* amorphous In-Ga oxide (In:Ga = 1:2), O atom (bonded to 1 In and 2 Ga; 2.56 Å from the defect) at an O vacancy holding one H (charge -1; as H on metal; the missing O was bonded to 1 In and 2 Ga; nearest metals Ga at 1.7 Å, Ga at 1.9 Å, In at 2.2 Å, In at 3.2 Å and Ga at 3.5 Å): r2SCAN meta-GGA (remark: not checked against measurements; a learned potential made the glass; the structure isn't a minimum in HSE06; metals trap two of the electrons, and in HSE06 such forms are almost never as stable as charge +1; without the cell's charged background, about 0.2 eV higher per unit of positive charge; with the core hole its sign may differ) initial-state O 1s core-level binding energy shift relative to the O average in the defect-free film 0.06 eV, ΔE_B(O 1s, initial state) with respect to the same site in the defect-free cell -0.06 eV
* amorphous 1:4:1 indium-gallium-zinc oxide, O atom (bonded to 3 Ga; 3.93 Å from the defect) at interstitial H (charge -1; as a hydroxyl; nearest metals Ga at 2.5 Å, Zn at 2.5 Å, Ga at 2.5 Å, Ga at 2.5 Å and Ga at 2.7 Å): r2SCAN meta-GGA (remark: not checked against measurements; a learned potential made the glass; metals trap two of the electrons, and in HSE06 such forms are almost never as stable as charge +1; includes a lasting rearrangement of the glass; without the cell's charged background, about 0.2 eV higher per unit of positive charge; with the core hole its sign may differ) initial-state O 1s core-level binding energy shift relative to the O average in the defect-free film 0.04 eV, ΔE_B(O 1s, initial state) with respect to the same site in the defect-free cell -0.04 eV
* amorphous In-Ga-Zn oxide (In:Ga:Zn = 2:3:1), O atom (bonded to 1 In and 2 Ga; 3.73 Å from the defect) at an O vacancy (charge 0; the missing O was bonded to 1 In, 1 Ga and 1 Zn; nearest metals In at 1.8 Å, Ga at 2.0 Å, Zn at 2.2 Å, In at 3.3 Å and In at 3.5 Å): r2SCAN meta-GGA (remark: not checked against measurements; a learned potential made the glass; includes a lasting rearrangement of the glass; with the core hole its sign may differ) initial-state O 1s core-level binding energy shift relative to the O average in the defect-free film 0.14 eV, ΔE_B(O 1s, initial state) with respect to the same site in the defect-free cell 0.13 eV
* amorphous ternary oxide containing gallium and zinc in a mole ratio of 1 to 2, O atom (bonded to 4 Zn; 3.38 Å from the defect) at an O vacancy (charge +2; the missing O was bonded to 4 Zn; nearest metals Zn at 2.4 Å, Zn at 2.5 Å, Zn at 2.7 Å, Zn at 2.8 Å and Zn at 3.2 Å): r2SCAN meta-GGA (remark: not checked against measurements; a learned potential made the glass; without the cell's charged background, about 0.2 eV higher per unit of positive charge; with the core hole its sign may differ) initial-state O 1s core-level binding energy shift relative to the O average in the defect-free film -0.01 eV, ΔE_B(O 1s, initial state) with respect to the same site in the defect-free cell 0.10 eV
* amorphous 3:2:1 indium-gallium-zinc oxide, O atom (bonded to 2 In and 2 Ga; 2.39 Å from the defect) at interstitial H (charge -1; as H on metal; nearest metals In at 1.8 Å, In at 1.9 Å, Zn at 3.0 Å, In at 3.2 Å and Ga at 3.2 Å): r2SCAN meta-GGA (remark: not checked against measurements; a learned potential made the glass; usually not the lowest form at this charge; includes a lasting rearrangement of the glass; without the cell's charged background, about 0.2 eV higher per unit of positive charge; with the core hole its sign may differ) initial-state O 1s core-level binding energy shift relative to the O average in the defect-free film 0.34 eV, ΔE_B(O 1s, initial state) with respect to the same site in the defect-free cell -0.26 eV
* amorphous ternary oxide containing gallium and zinc in a mole ratio of 2 to 1, O atom (bonded to 3 Ga; 2.47 Å from the defect) at interstitial H (charge -1; as H on metal; nearest metals Ga at 1.6 Å, Zn at 1.8 Å, Ga at 2.9 Å, Ga at 3.2 Å and Zn at 3.2 Å): r2SCAN meta-GGA (remark: not checked against measurements; a learned potential made the glass; usually not the lowest form at this charge; without the cell's charged background, about 0.2 eV higher per unit of positive charge; with the core hole its sign may differ) initial-state O 1s core-level binding energy shift relative to the O average in the defect-free film -0.30 eV, ΔE_B(O 1s, initial state) with respect to the same site in the defect-free cell -0.66 eV
* amorphous 1:3:6 indium-gallium-zinc oxide, O atom (bonded to 1 In, 1 Ga and 1 Zn; 2.91 Å from the defect) at an O vacancy holding two H (charge +2; as one H on metal and a hydroxyl; the missing O was bonded to 2 Ga and 1 Zn; nearest metals Ga at 1.8 Å, Ga at 1.9 Å, Zn at 2.6 Å, Zn at 3.2 Å and Ga at 3.4 Å): r2SCAN meta-GGA (remark: not checked against measurements; a learned potential made the glass; without the cell's charged background, about 0.2 eV higher per unit of positive charge; with the core hole its sign may differ) initial-state O 1s core-level binding energy shift relative to the O average in the defect-free film -0.01 eV, ΔE_B(O 1s, initial state) with respect to the same site in the defect-free cell 0.18 eV
* amorphous ternary oxide containing indium and zinc in a mole ratio of 2 to 1, O atom (bonded to 3 In; 2.58 Å from the defect) at interstitial H (charge -1; as H on metal; nearest metals Zn at 1.6 Å, Zn at 1.8 Å, Zn at 2.9 Å, In at 2.9 Å and In at 3.1 Å): r2SCAN meta-GGA (remark: not checked against measurements; a learned potential made the glass; usually not the lowest form at this charge; without the cell's charged background, about 0.2 eV higher per unit of positive charge; with the core hole its sign may differ) initial-state O 1s core-level binding energy shift relative to the O average in the defect-free film -0.39 eV, ΔE_B(O 1s, initial state) with respect to the same site in the defect-free cell -0.13 eV
* amorphous ternary oxide containing indium and gallium in a mole ratio of 1 to 1, O atom (bonded to 2 In and 1 Ga; 3.97 Å from the defect) at an O vacancy (charge +2; the missing O was bonded to 1 In and 2 Ga; nearest metals Ga at 1.8 Å, In at 1.9 Å, Ga at 2.9 Å, Ga at 3.2 Å and In at 3.7 Å): r2SCAN meta-GGA (remark: not checked against measurements; a learned potential made the glass; without the cell's charged background, about 0.2 eV higher per unit of positive charge; with the core hole its sign may differ) initial-state O 1s core-level binding energy shift relative to the O average in the defect-free film -0.26 eV, ΔE_B(O 1s, initial state) with respect to the same site in the defect-free cell 0.03 eV
* amorphous ternary oxide containing gallium and zinc in a mole ratio of 1 to 1, O atom (bonded to 2 Ga and 1 Zn; 3.18 Å from the defect) at an O vacancy (charge 0; the missing O was bonded to 1 Ga and 3 Zn; nearest metals Zn at 1.5 Å, Zn at 1.6 Å, Zn at 1.9 Å, Ga at 1.9 Å and Zn at 3.7 Å): r2SCAN meta-GGA (remark: not checked against measurements; a learned potential made the glass; with the core hole its sign may differ) initial-state O 1s core-level binding energy shift relative to the O average in the defect-free film 0.05 eV, ΔE_B(O 1s, initial state) with respect to the same site in the defect-free cell 0.07 eV
* amorphous Ga-Zn oxide (Ga:Zn = 1:5), O atom (neighbours Zn at 1.92 Å (which has 4 O), Zn at 1.96 Å (4 O), Zn at 2.04 Å (5 O), Zn at 2.07 Å (4 O)), defect-free, quenched sample 3: r2SCAN meta-GGA (remark: not checked against measurements; a learned potential made the glass) initial-state O 1s core-level binding energy shift relative to the O average in the defect-free film -0.01 eV
* amorphous Ga-Zn oxide (Ga:Zn = 5:1), O atom (bonded to 3 Ga; 2.41 Å from the defect) at an O vacancy holding one H (charge -1; as H on metal; the missing O was bonded to 3 Ga; nearest metals Ga at 1.5 Å, Ga at 1.5 Å, Ga at 1.8 Å, Ga at 3.3 Å and Ga at 3.5 Å): r2SCAN meta-GGA (remark: not checked against measurements; a learned potential made the glass; metals trap two of the electrons; without the cell's charged background, about 0.2 eV higher per unit of positive charge; with the core hole its sign may differ) initial-state O 1s core-level binding energy shift relative to the O average in the defect-free film 0.61 eV, ΔE_B(O 1s, initial state) with respect to the same site in the defect-free cell -0.22 eV
* amorphous ternary oxide containing indium and gallium in a mole ratio of 1 to 5, O atom (bonded to 1 In and 2 Ga; 3.45 Å from the defect) at an O vacancy (charge +2; the missing O was bonded to 3 Ga; nearest metals Ga at 2.1 Å, Ga at 2.5 Å, Ga at 2.8 Å, Ga at 3.1 Å and Ga at 3.2 Å): r2SCAN meta-GGA (remark: not checked against measurements; a learned potential made the glass; without the cell's charged background, about 0.2 eV higher per unit of positive charge; with the core hole its sign may differ) initial-state O 1s core-level binding energy shift relative to the O average in the defect-free film 0.15 eV, ΔE_B(O 1s, initial state) with respect to the same site in the defect-free cell 0.03 eV
* amorphous Ga2O3, O atom (bonded to 3 Ga; 3.54 Å from the defect) at an O vacancy holding one H (charge -1; as H on metal; the missing O was bonded to 3 Ga; nearest metals Ga at 1.4 Å, Ga at 1.7 Å, Ga at 2.1 Å, Ga at 3.1 Å and Ga at 3.5 Å): r2SCAN meta-GGA (remark: not checked against measurements; a learned potential made the glass; metals trap two of the electrons; without the cell's charged background, about 0.2 eV higher per unit of positive charge; with the core hole its sign may differ) initial-state O 1s core-level binding energy shift relative to the O average in the defect-free film -0.39 eV, ΔE_B(O 1s, initial state) with respect to the same site in the defect-free cell -0.09 eV
* amorphous InGaZnO4 (cooled at 3 K/ps), O atom (neighbours Ga at 1.82 Å (which has 4 O), Zn at 1.92 Å (4 O), In at 2.10 Å (4 O); 2.59 Å from the defect) at an O vacancy with one H 2.1 Å away (charge -1; as H on metal; the missing O was bonded to 2 In, 1 Ga and 1 Zn; the metals nearest to the vacant site are In at 1.3 Å, In at 2.1 Å, Ga at 2.3 Å, Zn at 2.7 Å and Ga at 3.4 Å): r2SCAN meta-GGA (remark: not checked against measurements; a learned potential made the glass; metals trap two of the electrons, and in HSE06 such forms are almost never as stable as charge +1; without the cell's charged background, about 0.2 eV higher per unit of positive charge; with the core hole its sign may differ) initial-state O 1s core-level binding energy shift relative to the O average in the defect-free film -0.30 eV, ΔE_B(O 1s, initial state) with respect to the same site in the defect-free cell -0.61 eV
* amorphous ternary oxide containing indium and zinc in a mole ratio of 1 to 3, O atom (bonded to 1 In and 3 Zn; 3.25 Å from the defect) (the higher in shift of 2 such) at an O vacancy holding one H (charge +1; as H on metal; the missing O was bonded to 1 In and 3 Zn; nearest metals Zn at 2.0 Å, Zn at 2.1 Å, In at 2.4 Å, Zn at 2.8 Å and Zn at 3.4 Å): r2SCAN meta-GGA (remark: not checked against measurements; a learned potential made the glass; without the cell's charged background, about 0.2 eV higher per unit of positive charge; with the core hole its sign may differ) initial-state O 1s core-level binding energy shift relative to the O average in the defect-free film 0.49 eV, ΔE_B(O 1s, initial state) with respect to the same site in the defect-free cell 0.24 eV